Calculated properties

Task: estimate the r²SCAN result for Y5Pt2Sb [I4/mcm].
Answer: interband contribution to ε$_{2}$ at 3 eV 9.4 and interband contribution to ε$_{2}$ at 5 eV 7.8

Task: estimate the r²SCAN result for InHf$_{3}$N$_{2}$ [P6$_{3}$/mmc].
Answer: interband contribution to ε$_{2}$ at 0.5 eV 42, interband contribution to ε$_{2}$ at 0.75 eV 35, interband contribution to ε$_{2}$ at 1 eV 29, interband contribution to ε$_{2}$ at 1.25 eV 30, interband contribution to ε$_{2}$ at 1.5 eV 36 and interband contribution to ε$_{2}$ at 2 eV 29

Q: What does r²SCAN give for MgAgGa$_{14}$ [P4/mmm]?
A: The interband contribution to ε$_{2}$ at 0.5 eV is 256, the interband contribution to ε$_{2}$ at 0.75 eV is 182, the interband contribution to ε$_{2}$ at 1 eV is 119, the interband contribution to ε$_{2}$ at 1.25 eV is 79, the interband contribution to ε$_{2}$ at 1.5 eV is 45 and the interband contribution to ε$_{2}$ at 2 eV is 19.

Q: What does r²SCAN give for YRhGa$_{6}$ [P4/mmm]?
A: The interband contribution to ε$_{2}$ at 3 eV is 17 and the interband contribution to ε$_{2}$ at 5 eV is 8.5.

Q: What does r²SCAN give for NiRhIr2 [C2/m]?
A: The interband contribution to ε$_{2}$ at 0.5 eV is 181, the interband contribution to ε$_{2}$ at 0.75 eV is 135, the interband contribution to ε$_{2}$ at 1 eV is 92, the interband contribution to ε$_{2}$ at 1.25 eV is 66, the interband contribution to ε$_{2}$ at 1.5 eV is 47 and the interband contribution to ε$_{2}$ at 2 eV is 32.

Q: What does r²SCAN give for NiZn$_{3}$ [P6$_{3}$/mmc]?
A: The interband contribution to ε$_{2}$ at 3 eV is 25 and the interband contribution to ε$_{2}$ at 5 eV is 9.8.

Task: estimate the r²SCAN result for Ca$_{4}$RuZn [C2/c].
Answer: interband contribution to ε$_{2}$ at 0.5 eV 63, interband contribution to ε$_{2}$ at 0.75 eV 43, interband contribution to ε$_{2}$ at 1 eV 33, interband contribution to ε$_{2}$ at 1.25 eV 27, interband contribution to ε$_{2}$ at 1.5 eV 21 and interband contribution to ε$_{2}$ at 2 eV 11

Q: What does r²SCAN give for ScCuGe$_{2}$ [Cmcm]?
A: The interband contribution to ε$_{2}$ at 3 eV is 16 and the interband contribution to ε$_{2}$ at 5 eV is 9.1.

Task: estimate the r²SCAN result for MnRuIrSn [F$\bar{4}$3m].
Answer: interband contribution to ε$_{2}$ at 0.5 eV 20, interband contribution to ε$_{2}$ at 0.75 eV 15, interband contribution to ε$_{2}$ at 1 eV 19, interband contribution to ε$_{2}$ at 1.25 eV 17, interband contribution to ε$_{2}$ at 1.5 eV 17 and interband contribution to ε$_{2}$ at 2 eV 15

Q: What does r²SCAN give for BaGa$_{2}$Al$_{4}$ [Cmmm]?
A: The interband contribution to ε$_{2}$ at 3 eV is 17 and the interband contribution to ε$_{2}$ at 5 eV is 3.2.

Task: estimate the r²SCAN result for NiAu6Zn2 [C2/m].
Answer: interband contribution to ε$_{2}$ at 3 eV 7.5 and interband contribution to ε$_{2}$ at 5 eV 5.2

Q: What does r²SCAN give for PdPt$_{3}$Si$_{4}$ [Pm]?
A: The interband contribution to ε$_{2}$ at 3 eV is 17 and the interband contribution to ε$_{2}$ at 5 eV is 11.